Calculations on the Sc4PdGa3(110) surface (space group #123) (7.0-Å-thick slab) with DFT-HSE06 yield a theoretical band gap of 0.0 eV.

With HISS+SOC, we obtain for the Sr2Ca2SbBiO(100) surface (space group #107) (9.5-Å-thick slab) a theoretical band gap of 0.3 eV.

With GAM, we obtain for Cu3AsSe4 (space group #31) a theoretical band gap of 0.0 eV. In the lab, Cu3AsSe4 (I-42m) shows a band gap of 0.88 eV (298 K).

With PBE0@PBE, we obtain for MgBeSe2 (space group #156) a theoretical band gap of 4.4 eV.